| Formula | Symmetry | System | Theory | Result |
|---|---|---|---|---|
| MgCoO2 | No. 31 | +1% (010) biaxial strain | PBEsol | magnetic moment per atom 0.8 Bohr magnetons per atom |
| body-centered cubic Ru | - | - | PBE | total DOS at the Fermi energy 1.951 states/eV per atom |
| HfPtGe | No. 216 | at the lattice parameters of TiPtGe | PBE | compression modulus 225 GPa |
| Cu4InGa3O8 | C2/m | +0.8% biaxial strain in the (001) plane | LDA | E_strained − E_unstrained 1.164 meV/atom; mean in-plane stress (negative in compression) 2.113 GPa |